| compound | symmetry | theory | result |
|---|---|---|---|
| layered LiCrO2 | R-3m | r2SCAN+U | density ρ 4.33 g/cm3; ΔE vs. competing phases -139 meV atom⁻¹ |
| NaNi17CuIn36Sn5 | P1 | r2SCAN | density ρ 8.25 g/cm3; ΔE vs. competing phases 26 meV atom⁻¹; cohesive energy Ec 3.27 eV/atom; density of states at the Fermi level 0.20 per eV per atom |